Computed values

Formula	System	Method	Remark	O–Ga bond length [Å]	O–Si(ads) bond length [Å]
amorphous InGaZnO4 with 6.9 OH per nm²	surface O atom (bonded to Ga, and to Si of the adsorbate; 0.1 Å above the adsorbate-free surface's top heavy atom) beside the adsorbed product of the step O-H* + SiH3(NiPr2) → O-SiH3* + HNiPr2, coverage 0.86 per nm²	r2SCAN+rVV10	one small patch, and a learned potential made the glass; the surface is metastable, as it has a lower form; the product may have lower forms	1.79	1.62